Within rVV10, triclinic C₄Cl₄S₃ (space group P1̄) is found to have an incompressibility of 14 GPa. tetragonal Ag₂AuIn (space group P4/mmm) (constrained to the Ni₂AuIn lattice) was studied in PET-OMat-S (machine-learned potential), where its incompressibility equals 312 GPa. Ru3Ni (space group P4/mmm) was studied in PET-OMat-S (machine-learned potential), where its incompressibility equals 261 GPa. Within SOGGA, rhombohedral AlB₆As₇ (space group R3) is found to have an incompressibility of 128 GPa. orthorhombic Zr₂CoSi₂ (space group Immm) was studied in PET-OMat-S (machine-learned potential), where its incompressibility equals 149 GPa. LaFeCN (space group P4/nmm) was studied in PET-OMat-S (machine-learned potential), where its incompressibility equals 168 GPa. orthorhombic FeCoB₂ (space group Amm2) was studied in PET-OMat-S (machine-learned potential), where its incompressibility equals 280 GPa. Within DFT (r2SCAN), trigonal B₆P₃AsSb₂ (space group P3m1) is found to have an incompressibility of 136 GPa. tetragonal Pd₃Ni₃GeSi₅ (space group P4mm) was studied in hybrid DFT (HSE06), where its incompressibility equals 172 GPa. Within PET-OMat-S (machine-learned potential), TiRuCoAl (space group Pmmm) is found to have an incompressibility of 191 GPa. Within PET-OMAD-S (machine-learned potential), tetragonal CaPdAl₆ (space group P4/mmm) is found to have an incompressibility of 73 GPa. Pb7S2SeTe4 (space group R3m) was studied in SevenNet-l3i5 (machine-learned potential), where its incompressibility equals 42 GPa.